Calculated properties

With Boltzmann equation in r2SCAN+rVV10, we obtain for CaB2C6 (P6/mmm) (temperature: 300) a mean phonon Γ/ω at 300 K (r2SCAN BTE) of 1.00 % and a r2SCAN BTE coherent share of κ_lat at 300 K of 1.00 %.
With HSEsol, we obtain for orthorhombic ZrPtGe (#62) a computed band gap E_g of 0.0 eV.
With r2SCAN, we obtain for La2O2Te (I4/mmm) a formation energy from the elements of -3.3 eV/atom.
Calculations on tetragonal Ta5GeB2 (#140) with r2SCAN yield a plasma frequency anisotropy ω_p,mid/ω_p,max along the principal axes of 1, an α_sol (flat surface) of 46 %, a daylight transmittance at a film thickness of 200 nm of 0.00 %, a Q_LSP (−ε′/ε″) at 555 nm of 0.00, a reflectivity at 555 nm of 49 % and an absolute reflectance anisotropy between polarizations at 555 nm of 6 points.
With GW (G₀W₀@r2SCAN), we obtain for orthorhombic K2Se5 (#19) (start: r²SCAN) a computed band gap E_g of 1.9 eV.
With r2SCAN, we obtain for rhombohedral Ni2FeSbO6 (#146) a bulk modulus K of 200 GPa.
With HSE06, we obtain for double perovskite Ba2LuSbO6 a computed band gap E_g of 5.3 eV.
With r2SCAN+rVV10, we obtain for orthorhombic BiScS3 (#62) a formation energy from the elements of -1.3 eV/atom.
Calculations on rock-salt MnTe (#225) with r2SCAN+rVV10 yield a maximum magnetic moment on an individual atom of 4.39 μ_B, a magnetization of 0.00 T and an energy advantage of parallel spin alignment over the best alternative arrangement of -84 meV per magnetic atom. Experimentally, MnTe (NiAs type, P63/mmc) has an ordered moment of 5 μB (for Mn).
Calculations on α-B2O3 (#152) with r2SCAN yield a magnetization M of 0.0 μB per atom.
With r2SCAN, we obtain for tetragonal ordered BeTe0.75Se0.25 (#121) (temperature: 300) a lattice thermal conductivity along the c axis at 300 K (BTE, r2SCAN) of 38.99 W/(m·K) and a r2SCAN isotope effect P = (κ_pure − κ_nat)/κ_nat on the lattice thermal conductivity at 300 K of 45.47 %.
Calculations on trigonal Hf2TiC3 (#164) with r2SCAN yield a bulk modulus K of 247 GPa.
With r2SCAN, we obtain for the (10-11) surface plane of hexagonal Zr5Si3N (#193) a surface energy σ of 2.0 J m⁻².
Calculations on tetragonal ZnBeO2 (#122) with HSE06 yield an atomic volume of 9 A^3/atom.
Calculations on tetragonal CaGeN (#129) (temperature: 300) with Boltzmann equation in PET-MAD, on a structure that the potential relaxed and DFT didn't (remark: without scattering by electrons; metallic, and in good metals electrons carry most of the heat; the lattice part leaves out scattering by electrons, so may be too high) yield a mean phonon thermal conductivity κ_ph at 300 K from the Peierls-Boltzmann equation with a learned interatomic potential of 6.39 W/(m·K), a lattice thermal conductivity (LTC) along the highest-LTC direction, MLFF-based BTE, 300 K of 6.43 W/(m·K), a κ_L along the lowest-κ direction at 300 K (MLIP, BTE) of 6.31 W/(m·K), a MLIP-based Boltzmann-transport lattice thermal conductivity anisotropy (highest/lowest direction) at 300 K of 1.02, a directionally averaged lattice thermal conductivity κ_L of the isotopically pure crystal at 300 K from the phonon BTE with an ML potential of 6.67 W/(m·K) and a BTE-calculated a-axis lattice thermal conductivity κ_L at T = 300 K using a machine learning potential (MLP) of 6.43 W/(m·K).
With r2SCAN, we obtain for orthorhombic La3Mg4Si4 (#71) an atomic volume of 24 A^3/atom.
With PBEsol, with the gap widened to HSE06's, we obtain for rhombohedral Tb2H4Se (#166) (remark: 4f levels left out) an electronic dielectric constant with a scissor shift to the HSE06 band gap of 7.5 and a static permittivity ε_s (HSE06-corrected band gap) of 16.7.
With r2SCAN, we obtain for the (01-18) surface plane of rhombohedral NbMo4 (#166) a work function Φ of 4.3 eV.
Calculations on α-Cu3V2O8 (P-1) with Slack's formula on r2SCAN+U's elastic constants yield a lattice thermal conductivity at 300 K from the Slack model of 2.4 W/(m·K).
Calculations on hexagonal LiSnP (#186) with r2SCAN yield a bulk modulus K of 34 GPa.
With r2SCAN, we obtain for the (10-10) surface plane of hexagonal Ti10In3Sb3 (#189) a surface energy σ of 1.5 J m⁻².
With perturbation theory (r2SCAN), we obtain for cubic ordered Mg0.75Zn0.25O (#221) an optical dielectric constant (AMSET input) of 3.4.
Calculations on triclinic Na7Ti13O26 (#2) with r2SCAN (remark: the magnetic order is undecided) yield a maximum magnetic moment on an individual atom of 0.52 μ_B, a magnetization of 0.15 T and an energy advantage of parallel spin alignment over the best alternative arrangement of 1 meV per magnetic atom.
Calculations on orthorhombic Li2Ni7Ga3 (#69) with r2SCAN yield a λ⟨ω²⟩ (r2SCAN) of 77 meV² and an Allen-Dynes logarithmic average frequency ω_ln calculated with the r2SCAN functional of 17.1 meV.